Simulation summary

crystal, symmetry, case, theory, remark, result
NbMn₂, P6₃/mmc, "(101̄0) face, film thickness 12.4 Å", HSE06 hybrid DFT, doubtful: it includes the strain energy of another functional's geometry, specific surface energy 3.10 J/m2
CdZn₂O₃, Pm, "N_{O} (site 4 of 6), 4.17% N doping", r2SCAN meta-GGA, -, total spin moment per cell 1 μ_B; maximum atom-resolved spin moment 0.592 μ_B